Simulation summary

| compound | space group | method | computed band gap [eV] |
|---|---|---|---|
| AuBaScSeTe2 | Cmcm | HSE06 | 1.0 |
| CuIn8 | I4/mmm | r²SCAN | 0.0 |
| CIr2NV4 | P-3m1 | r²SCAN | 0.0 |
| Br5CsMgMn | C2/c | HSE06 | 4.8 |